First-principles data

Calculations on the initial uptake of Hf(NO3)4 after the inhibitor acetic acid (100 Pa; a layer with a one-molecule gap in each cell wherever it stays) on pristine W(110) compared with an amorphous Si3N4 surface carrying 4.3 NH2 and 4.3 NH groups per nm² (precursor pressure of 10 Pa) with transition-state theory on r²SCAN+rVV10 (no better than guessing on published processes) (remark: this method missed its lab check on sticking probabilities; first steps on ideal surfaces, not a film's selectivity; one patch of a glass that a learned potential made; the limits are for a further step that takes 1 s or no time; the slab has a lower form; this approach missed its lab check on selectivity; uptake on W(110) is rough) yield a lower bound on the uptake rate on W(110) relative to that on Si3N4 at 150 °C, as log10 of 0.0 and an upper bound on log10 of the uptake-rate ratio, W(110) to Si3N4, at 150 °C of 5.7.